Calculated properties

Calculations on one impact of a neutral 25 eV He atom on W(100) without adsorbates (incidence along the surface normal, lateral distance 0.93 Å to an W atom at the top and 1.44 Å to an W atom 1.5 Å below the top, slab temperature 0 K) with r2SCAN molecular dynamics (remark: not checked against measurements; one trajectory, not a mean) yield a relaxed depth of the retained He below the topmost host atom (negative if above) of 4.7 Å, a distance from the He that stays to the nearest W atom (after relaxing) of 1.91 Å and a number of bonds of the slab remaining broken among retained atoms, after relaxation of 0.00.